Calculated properties

formula	system	functional	remark	ground-state q_Bader(Hf) [e]	final-state partial charge on Hf from Bader analysis, including the charge of the core hole [e]
hydroxylated monoclinic HfO2(-111) surface (2.3 terminal OH/nm², 2.3 bridging OH/nm²)	surface Hf atom (bonded to 6 O, and to O of the adsorbate; 1.9 Å below the adsorbate-free surface's top heavy atom) beside the adsorbed product of the step O-W(NtBu)2(NMe2)* + H2O → O-W(NtBu)2(OH)* + HNMe2 (earlier: W(NtBu)2(NMe2)2 binds at O-H and loses NMe2 as HNMe2), coverage 0.76 per nm²	r²SCAN on r²SCAN+rVV10 geometries	the product may have lower forms	2.65	2.81